DFT results

## BF₄In in #31
r2SCAN meta-GGA results
heat of formation: -2.71 eV/atom

## Mg₄PdPt₂ in #166
r2SCAN meta-GGA results
heat of formation: -0.77 eV/atom

## Al₃NiTi₁₂ in #123
r2SCAN meta-GGA results
heat of formation: -0.21 eV/atom

## K2Li2PaSe4 in C2/m
r2SCAN+rVV10 results
heat of formation: -1.58 eV/atom